Calculated properties

formula & symmetry & case & theory & net magnetization [μB per atom] \\
\hline
Pd2RhFe3(100) slab & #65 & 3.8 Å thick layer & DFT-r2SCAN & 1.9 \\
Co2Fe5(0001) slab & #166 & 11.3 Å thick layer & DFT-PBEsol & 2.4 \\
TlPdGd & #189 & - & DFT-r2SCAN & 2.5 \\
Ni5Cr & #123 & - & DFT-r2SCAN & 0.5 \\